Calculated properties

rev-vdW-DF2 gives adsorbed CH2CCCHCH2CHC on Ir(111) a shortest bond from adsorbate C to surface Ir of 1.98 Å and a longest C-C bond length within the adsorbate of 1.53 Å.